| Compound | Space group | System | Functional | Remark | Result |
|---|---|---|---|---|---|
| trigonal In3AuSr3Ge2 | P31m | - | DFT-PBEsol | - | lattice constant a 7.533 Å; lattice constant c 4.628 Å |
| NbRh3 | Pm-3m | Pt substituting for Rh, 3.7% Pt | DFT-r2SCAN | - | lattice constant a 3.870 Å; mean distance from the doped site to its 12 nearest neighbours 2.752 Å; change in volume per atom 0.260 % |
| cubic calcium metasilicate perovskite | - | Y_Ca defect, x_Y = 7.14% | DFT-r2SCAN | doubtful: the cell's symmetry or starting geometry may have kept it from a lower structure | lattice constant a 3.588 Å; mean distance from the doped site to its 12 nearest neighbours 2.503 Å; change in volume per atom 1.448 % |
| triclinic ZrCu2SSeTe | P-1 | - | DFT-r2SCAN | - | lattice constant a 3.955 Å; lattice constant b 7.249 Å; lattice constant c 9.928 Å |
| triclinic ordered Sc0.5In0.5N | P1 | - | DFT-r2SCAN | - | lattice constant a 3.555 Å; lattice constant b 5.506 Å; lattice constant c 9.373 Å |
| Pd3Te4 | C2/m | - | DFT-r2SCAN | - | lattice constant a 13.22 Å; lattice constant b 4.180 Å; lattice constant c 7.007 Å |
| tetragonal Cs2AsBr5 | I4mm | - | DFT-r2SCAN | - | lattice constant a 8.080 Å; lattice constant c 9.875 Å |
| L12 TiAl3 | Pm-3m | In substituting for Al, 1 in 24 | DFT-r2SCAN | - | lattice constant a 3.975 Å; mean distance from the doped site to its 12 nearest neighbours 2.864 Å; change in volume per atom 1.416 % |
| orthorhombic RhLaCa2 | Cmcm | - | DFT-r2SCAN | - | lattice constant a 3.957 Å; lattice constant b 13.08 Å; lattice constant c 9.880 Å |
| Ca8PdAu5 | I-4 | - | DFT-r2SCAN | - | lattice constant a 9.019 Å; lattice constant c 9.066 Å |
| monoclinic indium niobate | P2/c | Se_O defect (next to 1 Nb), 1 out of 16 | DFT-HSE06 | - | lattice constant a 5.013 Å; lattice constant b 6.046 Å; lattice constant c 5.180 Å; mean distance from the doped site to its nearest neighbour 2.474 Å; change in volume per atom 8.488 % |
| triclinic VHf2Te6 | P-1 | Fe_V defect, 1 out of 4 | rVV10 | - | lattice constant a 3.913 Å; lattice constant b 8.316 Å; lattice constant c 9.044 Å; mean distance from the doped site to its 6 nearest neighbours 2.724 Å; change in volume per atom -0.272 % |
| triclinic Re3P4 | P-1 | - | DFT-r2SCAN | - | lattice constant a 3.032 Å; lattice constant b 6.039 Å; lattice constant c 6.279 Å |
| tetragonal Ga2AgLiSe4 | I-4 | I_Se defect, 1 out of 20 | DFT-r2SCAN | - | lattice constant a 5.967 Å; lattice constant c 11.12 Å; mean distance from the doped site to its 4 nearest neighbours 2.843 Å; change in volume per atom 2.652 % |
| tetragonal Mn2ZnTe4 | I41/amd | - | DFT-r2SCAN | - | lattice constant a 8.146 Å; lattice constant c 11.56 Å |
| monoclinic beryllium diphosphide | C2/c | - | DFT-PBEsol | - | lattice constant a 9.993 Å; lattice constant b 9.992 Å; lattice constant c 7.867 Å; β of the conventional cell 108.5 ° |
| BaSrAu4 | P6/mmm | - | DFT-r2SCAN | - | lattice constant a 4.805 Å; lattice constant c 8.040 Å |
| tetragonal Hf5Te4 | I4/m | Ru_Hf defect (12-fold site), 1 out of 15 | DFT-r2SCAN | - | lattice constant a 10.70 Å; lattice constant c 3.790 Å; mean distance from the doped site to its 12 nearest neighbours 3.037 Å; change in volume per atom -0.459 % |
| AuMgBa2 | - | (110)-oriented film, ≈8-Å-thick layer, indices in the ordered crystal's lattice basis | DFT-PBEsol | - | lattice constant a 5.668 Å; lattice constant b 8.559 Å; mean distance to the nearest neighbour 3.379 Å; height between the outermost atoms 5.825 Å |
| orthorhombic Ga2AuMgBa | Imm2 | - | DFT-r2SCAN | - | lattice constant a 4.457 Å; lattice constant b 4.627 Å; lattice constant c 11.47 Å; density 6.994 g/cm³; mean distance to the nearest neighbour 2.852 Å; shortest distance between two atoms 2.692 Å |
| Sb2SeTe2 | P-1 | Cl substituting for Se (6-fold site), 1 in 6 | r2SCAN+D3(BJ) | - | lattice constant a 4.283 Å; lattice constant b 11.04 Å; lattice constant c 11.26 Å; mean distance from the doped site to its 6 nearest neighbours 3.128 Å; change in volume per atom 0.851 % |
| Ti2Rh | I4/mmm | Pd substituting for Rh, 1 in 9 | DFT-r2SCAN | - | lattice constant a 3.051 Å; lattice constant c 9.845 Å; mean distance from the doped site to its 8 nearest neighbours 2.701 Å; change in volume per atom 0.496 % |
| monoclinic Mo5W7 | C2/m | - | DFT-r2SCAN | - | lattice constant a 13.41 Å; lattice constant b 3.161 Å; lattice constant c 8.939 Å; density 15.48 g/cm³; mean distance to the nearest neighbour 2.735 Å; β of the conventional cell 90.02 ° |
| In3Au3PdSn2 | P3m1 | Cd substituting for Sn (10-fold site), 1 in 8 | DFT-r2SCAN | - | lattice constant a 4.574 Å; lattice constant c 11.55 Å; mean distance from the doped site to its 10 nearest neighbours 3.115 Å; change in volume per atom -0.607 % |